Calculated properties

When the etch step (*O)3SiF + HF(g) + NH3(g) → (*O)2SiF2 + *OH + NH3(g) (HF breaking the Si-O back bond, with NH3 as the proton's relay) on α-quartz SiO₂(101̄0) with 7.6 vicinal silanols per nm² (supercell cross-section 1.31 nm²) is calculated with HSE06-D3(BJ)//r2SCAN+rVV10 with a CCSD(T) cluster correction (remark: r2SCAN+rVV10 missed its lab check on barriers; a better way to the gas may need less; a higher saddle may lie on the way; a proton is already shared or passed in the adsorbed state; the reference surface relaxed to a lower form), the overall reaction barrier, taken as the greatest climb from any state to a later one on the energy profile including desorption is 2.03 eV.